Computed values

Zn at the Σ19 (116)[1-10] symmetric tilt grain boundary in bcc Mo, one solute atom per 0.61 nm² | r2SCAN (remark: not checked against measurements) | free-surface segregation energy from a substitutional site in bulk Mo (negative if bound) (solute at its most stable site on either fracture surface): -1.84 eV